Formula, Space group, Method, Result
Zr2RuRh, P4/mmm, r²SCAN, nearest neighbours (Zr–Rh) 2.83 Å; nearest neighbours (Zr–Ru) 2.83 Å
Mn3FeSi4, #146, r²SCAN, nearest neighbours (Fe–Si) 2.25 Å; nearest neighbours (Mn–Si) 2.32 Å